Calculated properties

| formula | symmetry | case | method | remark | result |
|---|---|---|---|---|---|
| β-Co2P2O7 | - | - | HSE06 hybrid DFT | - | largest local spin magnetic moment μ_spin 2.733 Bohr magnetons |
| Gd2SCl4 | C2/c, monoclinic | (001) slab, 3.4 Å slab | r2SCAN meta-GGA | - | largest local spin magnetic moment μ_spin 6.973 Bohr magnetons |
| Na2KCsTe2 | P4mm, tetragonal | neutral sodium vacancy (V_Na), 24-atom simulation cell | r2SCAN meta-GGA | - | largest local spin magnetic moment μ_spin 0.142 Bohr magnetons |
| NbSc2LiO6 | R3, rhombohedral | molybdenum dopant on a niobium site (Mo_Nb), 1 of 4 replaced | r2SCAN meta-GGA | doubtful: differences from other cells or methods may come from unequal k-meshes, smearings or other settings | largest local spin magnetic moment μ_spin 0.526 Bohr magnetons |
| MnBaF4 | Cmc2_1, orthorhombic | (010) slab, 7.5 Å slab | LDA+U | not the ground state | largest local spin magnetic moment μ_spin 4.641 Bohr magnetons |
| HfCu3Cs2F12 | R-3m, rhombohedral | - | r2SCAN meta-GGA | not the ground state | largest local spin magnetic moment μ_spin 0.797 Bohr magnetons |
| Cr4AgZnTe2Se6 | R3m | - | HISS | - | largest local spin magnetic moment μ_spin 3.252 Bohr magnetons |
| FeMnSi | P3m1, trigonal | - | DFT (PBEsol) | not the ground state; doubtful: the moment doesn't fit the electron count, so bands are partly filled on this k-mesh | largest local spin magnetic moment μ_spin 2.148 Bohr magnetons |
| CuAcF6 | R-3m, rhombohedral | (11-20) slab, 7.1 Å slab | HSE06 hybrid DFT | - | largest local spin magnetic moment μ_spin 1.210 Bohr magnetons |
| MnTlSbI6 | P312, trigonal | - | optB88-vdW | - | largest local spin magnetic moment μ_spin 4.556 Bohr magnetons |
| Fe2CuS3 | Pnma, orthorhombic | neutral copper vacancy (V_Cu), 24-atom simulation cell | DFT (PBEsol) | doubtful | largest local spin magnetic moment μ_spin 0.394 Bohr magnetons |
| NiRbCsCl5 | Imm2, orthorhombic | - | WC | - | largest local spin magnetic moment μ_spin 0.649 Bohr magnetons |
| RuSr2NaO6 | P2_1/c, monoclinic | - | DFT (PBEsol) | - | largest local spin magnetic moment μ_spin 0.511 Bohr magnetons |
| scheelite-type VGdO4 | - | (001) slab, 11.3 Å slab | DFT (PBEsol) | - | largest local spin magnetic moment μ_spin 6.876 Bohr magnetons |
| CrSCl | P3m1, trigonal | two-dimensional structure, 1L nanosheet | rVV10 | - | largest local spin magnetic moment μ_spin 2.938 Bohr magnetons; MAE per atom (> 0 for easy axis) 0.020 meV/atom; magnetocrystalline anisotropy constant times film thickness, K·t (positive for an easy axis) 0.094 mJ/m²; element-resolved orbital moment for the most magnetic element -0.018 Bohr magnetons |
| PtRh5Cr6 | Immm, orthorhombic | - | DFT (PBEsol) | doubtful: the run may have ended in a false, metastable or unconverged electronic or spin state | largest local spin magnetic moment μ_spin 1.231 Bohr magnetons |
| FeCuCl3Br | P1, triclinic | - | DFT (PBEsol) | - | largest local spin magnetic moment μ_spin 3.550 Bohr magnetons |
| MnCaF6 | R-3, rhombohedral | - | DFT (PBEsol) | - | largest local spin magnetic moment μ_spin 2.478 Bohr magnetons |
| Zr2Ti2CrN5 | R3m | neutral Zr-on-Cr antisite, 40-atom cell | HSE06 hybrid DFT | - | largest local spin magnetic moment μ_spin 2.534 Bohr magnetons |
| Zr3Mn2S8 | C2/m, monoclinic | - | r2SCAN meta-GGA | - | largest local spin magnetic moment μ_spin 4.372 Bohr magnetons |
| NiGeO3 | R-3, rhombohedral | - | HISS | - | largest local spin magnetic moment μ_spin 1.772 Bohr magnetons |
| CaMnC2O6 | R-3 | Bi substituting for Mn, 1 in 4 | r2SCAN meta-GGA | - | largest local spin magnetic moment μ_spin 4.583 Bohr magnetons |
| CrSeBr | Pmmn, orthorhombic | two-dimensional structure, 2 ML | r²SCAN+rVV10 | - | largest local spin magnetic moment μ_spin 3.027 Bohr magnetons; element-resolved orbital moment for the most magnetic element 0.002 Bohr magnetons |
| IrCaNaH6 | F-43m, cubic | neutral iridium-on-sodium antisite defect (Ir_Na), 72-atom simulation cell | r2SCAN meta-GGA | doubtful | largest local spin magnetic moment μ_spin 0.816 Bohr magnetons |